Computed values

Formula; Symmetry; Theory; m_e* [m_0]
calcium orthogermanate; No. 14; DFT-r2SCAN; 0.44